1. rutile MgF$_{2}$, -0.8% uniaxial strain along [110]: DFT (PBE) average transverse strain 0.123 %